Simulation summary

When a nearest-neighbor V_Si–P_Si pair in 4H-SiC [No. 186] (4H polytype, charge -2, spin 1/2, on the hexagonal site of Si and the quasi-cubic site of Si, about C1 symmetry, nucleus: Si with 4 C at 1.83 to 1.90 Å, 1.83 Å from the atom with the most spin) is calculated with HSE06, the local spin population from Voronoi analysis is 0.006 electrons, the local s-channel spin population (PAW-sphere projection) is -0.004 electrons, the p contribution to the site's PAW-sphere spin magnetisation is -0.008 electrons and the d contribution to the site's PAW-sphere spin magnetisation is 0.011 electrons.
We ran PBEsol on HSE06 geometries on a nearest-neighbor Coᵢ–Al_Si pair in c-Si (charge 0, spin 1, about C3v symmetry, nucleus: Si with 3 Si at 2.35 Å, 1 Al at 2.47 Å and 1 Co at 2.70 Å, 2.7 Å from the atom with the most spin, mean of 3 alike) and found that its local spin population from Voronoi analysis is 0.043 electrons.
We ran HSE06 on interstitial Cu in monoclinic HfO2 [P21/c] (charge +2, spin 1/2, about Ci symmetry, nucleus: Hf with 7 O at 2.02 to 2.29 Å, 3.29 Å from the atom with the most spin, mean of 2 alike) and found that its local spin population from Voronoi analysis is 0.001 electrons.
When Ga on Si's site next to P on Si's site in α-quartz SiO2 [P3221] (charge -1, spin 1/2, about C1 symmetry, nucleus: Si with 4 O at 1.61 to 1.62 Å, 3.03 Å from the atom with the most spin) is calculated with r2SCAN on HSE06 geometries (remark: this charge is never the stable one), the local spin population from Voronoi analysis is 0.004 electrons.
When a nearest-neighbor N_O–F_O pair in cubic In₂O₃ (charge +1, spin 1/2, about C1 symmetry, nucleus: F with 4 In at 2.28 to 2.37 Å, part of the defect, 2.72 Å from the atom with the most spin) is calculated with r2SCAN on HSE06 geometries, the local spin population from Voronoi analysis is 0.014 electrons.
We ran r2SCAN on HSE06 geometries on Zr_Si in beta-Si₃N₄ (charge -1, spin 1/2, about Cs symmetry, nucleus: Si with 4 N at 1.66 to 1.77 Å, 2.94 Å from the atom with the most spin) and found that its local spin population from Voronoi analysis is 0.012 electrons.
When a nearest-neighbor Hᵢ–V_Al pair in w-AlN (charge +1, spin 3/2, about Cs symmetry, nucleus: Al with 4 N at 1.87 to 1.88 Å, 1.88 Å from the atom with the most spin, mean of 2 alike, the lower in isotropic coupling's size of 2 such) is calculated with DD-PBE0 on HSE06 geometries (remark: a state with opposed spins is lower; the ground state is unsure), the local spin population from Voronoi analysis is 0.001 electrons.
We ran PBEsol on HSE06 geometries on a nearest-neighbor Hᵢ–V_Ga pair in zinc-blende GaAs (charge 0, spin 1, about Cs symmetry, nucleus: Ga with 4 As at 2.45 to 2.47 Å, 2.45 Å from the atom with the most spin, mean of 2 alike) (remark: the ground state is unsure; not a gapped ground state in this method) and found that its local spin population from Voronoi analysis is 0.022 electrons.
When O_C in cubic diamond (C) (charge -1, spin 1/2, about Cs symmetry, nucleus: C with 3 C at 1.46 to 1.48 Å, 2.94 Å from the atom with the most spin) is calculated with r2SCAN on HSE06 geometries, the local spin population from Voronoi analysis is 0.187 electrons.
We ran HSE06 on Zr on Al's site in alpha-Al2O3 [R-3c] (charge -1, spin 1, about C3 symmetry, nucleus: Al with 6 O at 1.84 to 1.97 Å, 4.76 Å from the atom with the most spin, mean of 3 alike) and found that its local spin population from Voronoi analysis is 0.002 electrons, its local s-channel spin population (PAW-sphere projection) is 0.001 electrons and its p contribution to the site's PAW-sphere spin magnetisation is 0.001 electrons.
We ran HSE06 on V_Y in cubic Y₂O₃ (charge +2, spin 3/2, on the Y site with 6 O at a mean 2.28 Å, about C2 symmetry, nucleus: Y with 6 O at 2.23 to 2.32 Å, 2.28 Å from the atom with the most spin, mean of 2 alike) (remark: the state is in doubt; the ground state is unsure) and found that its local spin population from Voronoi analysis is -0.002 electrons, its local s-channel spin population (PAW-sphere projection) is -0.001 electrons, its p contribution to the site's PAW-sphere spin magnetisation is -0.001 electrons, its d contribution to the site's PAW-sphere spin magnetisation is -0.004 electrons and its f-orbital spin population in the atom's PAW sphere is 0.001 electrons.
When a nearest-neighbor V_Ga–Si_Ga pair in β-Ga₂O₃ [No. 12] (charge -1, spin 1/2, on the Ga site with 4 O at a mean 1.84 Å and the Ga site with 4 O at a mean 1.84 Å, about Cs symmetry, nucleus: Si with 6 O at 1.74 to 1.86 Å, part of the defect, 3.82 Å from the atom with the most spin) is calculated with HSE06 (remark: this charge is never the stable one), the local spin population from Voronoi analysis is 0.000 electrons.